Computed values

We ran r2SCAN+SOC on hole carriers in BiSbTe (Pnma) (remark: The undoped crystal's own electrons and holes change the coefficient by 10 μV/K or more up to 10²⁰ per cm³ at 300 K, up to 10²⁰ at 600 K and up to 10²¹ at 900 K, and the second set's often at heavier doping and lower temperature too. Those values, of which some even have their sign reversed, hang on the overlap, and on giving electrons and holes the same relaxation time. r2SCAN can close a real gap. HSE06 gives these bands no gap) and found that its thermopower S with 1e+18 carriers/cm³ at 300 K is -5 μV/K, its thermopower S with 1e+19 carriers/cm³ at 300 K is -1 μV/K, its thermopower S with 1e+20 carriers/cm³ at 300 K is 39 μV/K and its thermopower S with 1e+21 carriers/cm³ at 300 K is 23 μV/K.
When electron carriers in AgCuHgSiS4 (I-4) is calculated with HSE06+SOC, the thermopower S with 1e+18 carriers/cm³ at 300 K is -296 μV/K, the thermopower S with 1e+19 carriers/cm³ at 300 K is -124 μV/K and the thermopower S with 1e+20 carriers/cm³ at 300 K is -35 μV/K.
We ran r2SCAN+SOC on electrons in BaTaS3 (P63/mmc) (remark: The undoped crystal's own electrons and holes change the coefficient by 10 μV/K or more up to 10²¹ per cm³ at 300 K, up to 10²¹ at 600 K and up to 10²¹ at 900 K, and the second set's often at heavier doping and lower temperature too. Those values, of which some even have their sign reversed, hang on the overlap, and on giving electrons and holes the same relaxation time. r2SCAN can close a real gap) and found that its thermopower S with 1e+18 carriers/cm³ at 300 K is 0 μV/K, its thermopower S with 1e+19 carriers/cm³ at 300 K is 0 μV/K, its thermopower S with 1e+20 carriers/cm³ at 300 K is 1 μV/K and its thermopower S with 1e+21 carriers/cm³ at 300 K is 12 μV/K.
When hole carriers in Ba2SrCaTe4 (P2/m) is calculated with r2SCAN+SOC, the thermopower S with 1e+18 carriers/cm³ at 300 K is 458 μV/K, the thermopower S with 1e+19 carriers/cm³ at 300 K is 268 μV/K, the thermopower S with 1e+20 carriers/cm³ at 300 K is 109 μV/K and the thermopower S with 1e+21 carriers/cm³ at 300 K is 32 μV/K.